Computed values

Calculations on Fm-3m PbS(110) on Fd-3m Gd2Ti2O7(110) with r2SCAN+rVV10 with HSE06 band edges (remark: 4f levels left out) yield a hole barrier from PbS into Gd2Ti2O7 of 2.89 eV. Calculations on V2C on O-terminated diamond(111) with r2SCAN with HSE06 band edges (remark: this method failed its lab check) yield an n-type Schottky barrier of 3.54 eV and a p-type Schottky barrier of 1.76 eV. Calculations on the TaSe2/1L PbI2 contact with r2SCAN+rVV10 yield a rigid work of separation of 0.205 J m-2, an interface distance d of 3.532 angstrom, a contact work function of 5.607 eV and a vacuum level shift on adding the 2D layer of -0.139 eV. Calculations on a PbI2/WSeTe van der Waals heterostructure with r2SCAN+rVV10 with HSE06 band edges (remark: this method failed a lab check: barrier for holes) yield a hole barrier from WSeTe into PbI2 of 2.128 eV. Calculations on the InxAl1−xAs (x = 0.8125)/InP heterojunction, (110) orientation, at the in-plane lattice constant of InP with HSE06 with spin–orbit coupling yield an electron barrier from In0.8125Al0.1875As into InP of 0.146 eV, a hole barrier from In0.8125Al0.1875As into InP of 0.465 eV, a calculated bandgap of In0.8125Al0.1875As of 0.773 eV and a calculated bandgap of InP of 1.384 eV. Calculations on Mo(110) on SnO2(101) (rutile structure) with r2SCAN+rVV10 with HSE06 band edges (remark: the interface didn't stay intact) yield an n-type Schottky barrier of -0.25 eV. Calculations on orthorhombic TiSi(110) deposited on orthorhombic Ag2BaSnSe4(001) with r2SCAN+rVV10 (remark: this method failed a lab check: work of separation) yield a work of separation W_sep of 1.28 J m-2. Calculations on GaN covered by a-In0.8Si0.2O1.6 with r²SCAN (remark: a learned potential made the glass) yield a density of the insulating layer of 5.724 g/cm3 and a high-frequency dielectric constant of the insulator of 3.761.